{"formula": "gaseous FeI2(CO)3⁺", "case": "doublet, rearranged, cation of: tricarbonyldiiodoiron", "xc": "ωB97X-D3(BJ)", "remark": "a ground state's spin is unsure; lacks the spin-orbit correction", "Fe-I distance (min.) [Å]": 2.514, "Fe-C distance (min.) [Å]": 1.869}